Computed values

## monoclinic zirconia, Cᵢ center, charge +2, C1 symmetry, local vibrational mode: the 3rd highest of 3
RPBE at r2SCAN's lattice results
remark: its lab check passed, but had no case like this; may lie within the host's longitudinal optical band
harmonic vibrational frequency: 818 cm⁻¹

## InGaZnO₄ (IGZO) [P2/m], (Hᵢ + Al_{Ga}) complex, Ga and Zn ordered in rows, charge +1, C1 but nearly Cs symmetry, local vibrational mode: the 2nd highest of 4, a bend or wag of H across its bond to O
RPBE at r2SCAN's lattice results
harmonic vibrational frequency: 847 cm⁻¹

## Ge (germanium), (Hᵢ + C_{Ge}) complex, at the measured lattice, charge -1, C3v symmetry, local vibrational mode: the 3rd highest of 4, 2-fold degenerate
r²SCAN results
harmonic vibrational frequency: 573 cm⁻¹
ω_harm (64-site cell, 1 k-point): 587 cm⁻¹
harmonic LVM frequency ω after D-for-H substitution at the defect: 559 cm⁻¹
harmonic vibrational wavenumber after ¹²C → ¹³C isotopic substitution of the defect's C: 553 cm⁻¹

## Si(100)-(2×1), with one NH2 and one H on each dimer, and every NH2 on the same side of the row, gain peak (mostly the antisymmetric N-H stretch of NH2 bonded to Si) in the infrared difference spectrum (after less before, reacting groups only, field normal to the surface, 20 cm-1 line width) of the step N-H* + HfCl4 → N-HfCl3* + HCl, 1.2 nm² cell
r2SCAN+rVV10 results
remark: the product may have lower forms
harmonic frequency: 3584 cm⁻¹

## α-quartz SiO2 [P3221], interstitial O, charge 0, C1 symmetry, local vibrational mode: the highest of 2, in a phonon gap
RPBE at r2SCAN's lattice results
remark: its lab check passed, but had no case like this
harmonic vibrational frequency: 953 cm⁻¹

## hydroxylated (1̄11) surface of monoclinic HfO₂ with 2.3 terminal OH/nm² and 2.3 bridging OH/nm², band of the Hf-O stretch of OH bonded to Hf (mixed with the torsion of OH bonded to Hf; 2 modes per cell) at the reacting site before the step O-H* + HfI4 → O-HfI3* + HI, cell area 1.3 nm²
r2SCAN+rVV10 results
remark: such values missed their lab check in r2SCAN+rVV10; less sure, as it couples to atoms that were held
intensity-weighted mean harmonic frequency: 538 cm⁻¹
harmonic wavenumber ν̃ of the deuterated analogue (D instead of H): 537 cm⁻¹

## beta-silicon nitride, (V_{N} + C_{Si}) complex, charge +3, Cs symmetry, local vibrational mode: the 2nd highest of 2
HSE06 at r2SCAN's lattice results
harmonic vibrational frequency: 1251 cm⁻¹

## surface-hydroxylated α-Al₂O₃(0001) with bridge-bonded OH at an areal density of 15.3 nm⁻², band of the O-H stretch of weakly hydrogen-bonded OH bonded to two Al and Hf (2 modes per cell) at the reacting site after the step O-H* + O-HfCl3* → (O)2HfCl2* + HCl (earlier: HfCl4 binds at O-H and loses Cl as HCl), cell area 1.4 nm²
rev-vdW-DF2 results
remark: such values missed their lab check in r2SCAN+rVV10; the product may have lower forms
intensity-weighted mean harmonic frequency: 3525 cm⁻¹

## gaseous IrF3, name: iridium trifluoride
ωB97X-D3(BJ) results
ω_1 (harmonic, 6 modes in ascending order): 136 cm⁻¹
ω_2 (harmonic, 6 modes in ascending order): 191 cm⁻¹
ω_3 (harmonic, 6 modes in ascending order): 197 cm⁻¹
ω_4 (harmonic, 6 modes in ascending order): 664 cm⁻¹
ω_5 (harmonic, 6 modes in ascending order): 705 cm⁻¹
ω_6 (harmonic, 6 modes in ascending order): 715 cm⁻¹

## gaseous AlHF⁻, singlet, anion of: fluorohydridoaluminium
ωB97X-D3(BJ) results
ω_1 (harmonic, 3 modes in ascending order): 636 cm⁻¹
ω_2 (harmonic, 3 modes in ascending order): 663 cm⁻¹
ω_3 (harmonic, 3 modes in ascending order): 1380 cm⁻¹

## wurtzite GaN [P63mc], Si on N's site, charge 0, Cs but nearly C3v symmetry, local vibrational mode: the 2nd highest of 3, in a phonon gap
r²SCAN results
remark: its lab check passed, but had no case like this
harmonic vibrational frequency: 442 cm⁻¹
harmonic LVM frequency ω with ³⁰Si instead of ²⁸Si as the defect Si atom: 433 cm⁻¹

## 4H-silicon carbide, (Oᵢ + Cᵢ) complex, 4H polytype, charge +2, Cs symmetry, local vibrational mode: the highest of 6 found about its light atoms, mainly a stretch of C-C
PBEsol at r2SCAN's lattice results
remark: further local modes may be missing
harmonic vibrational frequency: 1503 cm⁻¹

## gaseous MoF(OH)⁻, sextet, anion of: fluoro(hydroxo)molybdenum
ωB97X-D3(BJ) results
remark: a ground state's spin is unsure
ω_1 (harmonic, 6 modes in ascending order): 90 cm⁻¹
ω_2 (harmonic, 6 modes in ascending order): 104 cm⁻¹
ω_3 (harmonic, 6 modes in ascending order): 446 cm⁻¹
ω_4 (harmonic, 6 modes in ascending order): 478 cm⁻¹
ω_5 (harmonic, 6 modes in ascending order): 573 cm⁻¹
ω_6 (harmonic, 6 modes in ascending order): 3880 cm⁻¹

## HfZrO₄ (HZO) [Pc], (Hᵢ + C_{O}) complex, polar orthorhombic phase, Hf and Zr in alternate (001) planes, charge +3, at a 3-fold site of O, C1 symmetry, local vibrational mode: the 5th highest of 5, an asymmetric O-C-O stretch
r²SCAN results
remark: its lab check passed, but had no case like this; the structure may be metastable in r2SCAN
harmonic vibrational frequency: 886 cm⁻¹
harmonic LVM frequency ω after D-for-H substitution at the defect: 868 cm⁻¹
harmonic vibrational wavenumber after ¹²C → ¹³C isotopic substitution of the defect's C: 865 cm⁻¹
ω_harm (¹⁶O→¹⁸O, one O at 1.46 Å from defect C): 874 cm⁻¹

## Si0.5Ge0.5(100)-(2×1), with one H on each dimer atom, band of the bend of GeH bonded to two Ge and Si (2 modes per cell) at the reacting site after the step Si-H* + Hf(NMe2)4 → Si-Hf(NMe2)3* + HNMe2, 1.2 nm² cell
rev-vdW-DF2 results
remark: one random arrangement of the alloy; the product may have lower forms
intensity-weighted mean harmonic frequency: 550 cm⁻¹